Simulation summary

crystal, system, theory, remark, "segregation energy from the ninth to the third atomic layer (under a dimer row), negative if favourable [eV]"
"clean Si(001)-2×1, with its top layer of Sb", "neutral Pb atom on Si's site, 2.36 nm² cell", rev-vdW-DF2//r²SCAN+rVV10, r2SCAN+rVV10 missed its lab check; includes a rearrangement of the surface, 0.14